1. Rh(100) with one Rh atom 1.8 Å below the surface replaced by Zr: rev-vdW-DF2 Zr z-coordinate relative to the top atoms of the clean slab (positive towards vacuum) -1.72 Å, off-site displacement of Zr 0.10 Å, minimum Zr–Rh interatomic distance 2.66 Å, Bader charge on Zr 1.59 e, maximum displacement of the host atoms 0.09 Å
2. Zr substituting for one Ru atom at a depth of 4.2 Å in Al/Ru-terminated RuAl(110): rev-vdW-DF2 Zr z-coordinate relative to the top atoms of the clean slab (positive towards vacuum) -4.11 Å, off-site displacement of Zr 0.11 Å, minimum Zr–Al interatomic distance 2.76 Å, minimum Zr–Ru interatomic distance 2.79 Å, Bader charge on Zr 1.12 e, maximum displacement of the host atoms 0.31 Å